| formula | theory | valence offset (film less substrate) [eV] | conduction offset (film less substrate) [eV] |
|---|---|---|---|
| low-BaSi2O5(100)/hexagonal LiO(10-10) heterointerface | r²SCAN+rVV10 with HSE06 band edges | -1.09 | 1.23 |